When a Ga atom (bonded to 4 O; 2.88 Å from the defect) at an O vacancy holding one H (charge +1; as H on metal; the missing O was bonded to 2 In and 1 Ga; nearest metals In at 2.1 Å, In at 2.2 Å, Ga at 2.9 Å, Zn at 3.8 Å and Zn at 4.1 Å) in low-density non-crystalline InGaZnO4 (mass density 5.53 g/cm³) is calculated with r²SCAN (remark: not checked against measurements; a learned potential made the glass; without the cell's charged background, about 0.2 eV higher per unit of positive charge; with the core hole its sign may differ), the Ga 1s BE shift (initial state only) vs. mean Ga BE of the defect-free film is 0.10 eV and the initial-state Ga 1s core-level shift (CLS) from the same atom's binding energy in the pristine structure is -0.11 eV.